DFT results

With HSE06, we obtain for Ni on Zn's site in MgZnO2 [Pmc21] (an ordered alloy) (remark: less sure for a partly filled d or f shell; the host's gap may be too narrow; this method missed its lab check) a (1+/0) donor level above the valence band of 1.48 eV and a (1+/0) donor level below the conduction band of 2.39 eV.

With r²SCAN, we obtain for a defect pair of La substituting for Hf and P substituting for Si (LaHf–PSi) in hafnon (hafnium orthosilicate) (ground-state structure at each charge state q) (remark: its two charges lie on unlike sites or axes; not checked against measurements) a (0/2−) transition level above the valence band of 5.07 eV, a pressure derivative of the (0/-2) level position above the valence-band maximum of 22 meV/GPa and a rate of change with pressure of E$_{C}$ − E$_{T}$ for the (0/-2) level of 2 meV/GPa.

With dielectric-dependent range-separated hybrid r2SCAN, we obtain for monolayer 1T-PtSe$_{2}$ (free-standing) containing NO_Se (remark: such values missed their lab check) a (1+/0) donor level above the valence band of 0.38 eV, a (1+/0) donor level below the conduction band of 2.09 eV and an ε(+1/0) vs. vacuum of -6.06 eV.

With DD-RSH-CAM, we obtain for a Na interstitial defect ($\mathrm{Na_{i}}$) in body-centered tetragonal niobium(IV) oxide [I4$_{1}$/a, No. 88] (remark: a lower state may be missing; this method missed its lab check) a (1+/0) donor level above the valence band of 1.19 eV and a (1+/0) donor level below the conduction band of 0.34 eV.